Formula; Symmetry; Case; Method; Remark; Energy relative to the Cm order with 58% unlike pairs [meV/atom]
Mg₂Zn₂S₃Se; P1; ordered Cm structure with 50% unlike-atom pairs; GGA-PBE; doubtful: it relaxed to a cell whose proportions differ from the given one's by over 8%; -1.748
CdZnO₂; Cm; ordered P1 structure with 54% unlike-atom pairs; HSE06+D3(BJ); doubtful: it includes the strain energy of another functional's geometry; 5.816
MgZnTe₂; Cm; ordered Cm structure with 54% unlike-atom pairs; DFT-LDA; -; 5.011
Cs₃Rb₅O₄; R3m; -; RPBE; doubtful: it includes the strain energy of another functional's geometry; 0.352
InGaSb₂; Cm; -; HSEsol; doubtful: it includes the strain energy of another functional's geometry; 13.05